Simulation summary

Q: What does DFT (r2SCAN) give for Na6Mg2(CO3)4(SO4) in Fd-3?
A: The one-dimensional r.m.s. amplitude of vibration of sodium atoms at 298 K is 0.124 Å, the one-dimensional r.m.s. amplitude of vibration of magnesium atoms at 298 K is 0.084 Å, the one-dimensional r.m.s. amplitude of vibration of carbon atoms at 298 K is 0.080 Å, the one-dimensional r.m.s. amplitude of vibration of sulfur atoms at 298 K is 0.095 Å and the one-dimensional r.m.s. amplitude of vibration of oxygen atoms at 298 K is 0.106 Å.

Task: estimate the DFT (r2SCAN) result for LaCu in Pnma.
Answer: one-dimensional r.m.s. amplitude of vibration of lanthanum atoms at 298 K 0.117 Å and one-dimensional r.m.s. amplitude of vibration of copper atoms at 298 K 0.124 Å

Task: estimate the DFT (r2SCAN) result for CaLuO(BO₃) in Pnma.
Answer: one-dimensional r.m.s. amplitude of vibration of calcium atoms at 298 K 0.079 Å, one-dimensional r.m.s. amplitude of vibration of lutetium atoms at 298 K 0.069 Å, one-dimensional r.m.s. amplitude of vibration of boron atoms at 298 K 0.075 Å and one-dimensional r.m.s. amplitude of vibration of oxygen atoms at 298 K 0.088 Å

Q: What does DFT (r2SCAN) give for Ti5Ge3O in P63/mcm?
A: The one-dimensional r.m.s. amplitude of vibration of titanium atoms at 298 K is 0.064 Å, the one-dimensional r.m.s. amplitude of vibration of germanium atoms at 298 K is 0.064 Å and the one-dimensional r.m.s. amplitude of vibration of oxygen atoms at 298 K is 0.074 Å.

Task: estimate the DFT (r2SCAN) result for CsAlF₄·2H₂O in C2/c.
Answer: one-dimensional r.m.s. amplitude of vibration of cesium atoms at 298 K 0.145 Å, one-dimensional r.m.s. amplitude of vibration of aluminum atoms at 298 K 0.111 Å, one-dimensional r.m.s. amplitude of vibration of oxygen atoms at 298 K 0.144 Å, one-dimensional r.m.s. amplitude of vibration of hydrogen atoms at 298 K 0.168 Å and one-dimensional r.m.s. amplitude of vibration of fluorine atoms at 298 K 0.143 Å

Q: What does DFT (r2SCAN) give for Cu2FeSnS4 in P-42m?
A: The one-dimensional r.m.s. amplitude of vibration of copper atoms at 298 K is 0.123 Å, the one-dimensional r.m.s. amplitude of vibration of iron atoms at 298 K is 0.101 Å, the one-dimensional r.m.s. amplitude of vibration of tin atoms at 298 K is 0.093 Å and the one-dimensional r.m.s. amplitude of vibration of sulfur atoms at 298 K is 0.097 Å.

Task: estimate the DFT (r2SCAN) result for lithium orthoplumbate in Cmcm.
Answer: one-dimensional r.m.s. amplitude of vibration of lithium atoms at 298 K 0.104 Å, one-dimensional r.m.s. amplitude of vibration of lead atoms at 298 K 0.080 Å and one-dimensional r.m.s. amplitude of vibration of oxygen atoms at 298 K 0.089 Å

Task: estimate the DFT (r2SCAN) result for rhombohedral Lu₆UO₁₂.
Answer: one-dimensional r.m.s. amplitude of vibration of lutetium atoms at 298 K 0.067 Å, one-dimensional r.m.s. amplitude of vibration of uranium atoms at 298 K 0.054 Å and one-dimensional r.m.s. amplitude of vibration of oxygen atoms at 298 K 0.083 Å

Task: estimate the r2SCAN+rVV10 result for barium magnesium uranium sulfide (Ba₃MgUS₆) in R3̄c.
Answer: one-dimensional r.m.s. amplitude of vibration of barium atoms at 298 K 0.095 Å, one-dimensional r.m.s. amplitude of vibration of magnesium atoms at 298 K 0.096 Å, one-dimensional r.m.s. amplitude of vibration of uranium atoms at 298 K 0.080 Å and one-dimensional r.m.s. amplitude of vibration of sulfur atoms at 298 K 0.096 Å

Q: What does DFT (r2SCAN) give for intermetallic NbV₂Al in Fm3̄m?
A: The one-dimensional r.m.s. amplitude of vibration of niobium atoms at 298 K is 0.058 Å, the one-dimensional r.m.s. amplitude of vibration of vanadium atoms at 298 K is 0.066 Å and the one-dimensional r.m.s. amplitude of vibration of aluminum atoms at 298 K is 0.070 Å.

Q: What does r2SCAN+U give for RbCr(SO4)2 in P-3?
A: The one-dimensional r.m.s. amplitude of vibration of rubidium atoms at 298 K is 0.141 Å, the one-dimensional r.m.s. amplitude of vibration of chromium atoms at 298 K is 0.078 Å, the one-dimensional r.m.s. amplitude of vibration of sulfur atoms at 298 K is 0.080 Å and the one-dimensional r.m.s. amplitude of vibration of oxygen atoms at 298 K is 0.109 Å.

Q: What does r2SCAN+rVV10 give for rhombohedral Bi in R-3m?
A: The one-dimensional r.m.s. amplitude of vibration of bismuth atoms at 298 K is 0.125 Å.

Q: What does r2SCAN+rVV10 give for ordered Mg₀.₅Cd₀.₅Se in Pc?
A: The one-dimensional r.m.s. amplitude of vibration of magnesium atoms at 298 K is 0.142 Å, the one-dimensional r.m.s. amplitude of vibration of cadmium atoms at 298 K is 0.149 Å and the one-dimensional r.m.s. amplitude of vibration of selenium atoms at 298 K is 0.132 Å.

Q: What does r2SCAN+rVV10 give for zinc beryllium telluride (ZnBeTe₂) in Pmn2₁?
A: The one-dimensional r.m.s. amplitude of vibration of zinc atoms at 298 K is 0.112 Å, the one-dimensional r.m.s. amplitude of vibration of beryllium atoms at 298 K is 0.107 Å and the one-dimensional r.m.s. amplitude of vibration of tellurium atoms at 298 K is 0.092 Å.

Task: estimate the r2SCAN+rVV10 result for rubidium praseodymium chloride (Rb₂PrCl₅) in Pnma.
Answer: one-dimensional r.m.s. amplitude of vibration of rubidium atoms at 298 K 0.151 Å, one-dimensional r.m.s. amplitude of vibration of praseodymium atoms at 298 K 0.117 Å and one-dimensional r.m.s. amplitude of vibration of chlorine atoms at 298 K 0.145 Å

Task: estimate the DFT (r2SCAN) result for Mg2Sc3CrS8 in R-3m.
Answer: one-dimensional r.m.s. amplitude of vibration of magnesium atoms at 298 K 0.099 Å, one-dimensional r.m.s. amplitude of vibration of scandium atoms at 298 K 0.095 Å, one-dimensional r.m.s. amplitude of vibration of chromium atoms at 298 K 0.084 Å and one-dimensional r.m.s. amplitude of vibration of sulfur atoms at 298 K 0.092 Å